DFT results

crystal	symmetry	theory	average volume per atom [A^3/atom]
Sr₂Y₂O₅	C2/m, #12	MACE-MPA-0 (machine-learned potential)	16.5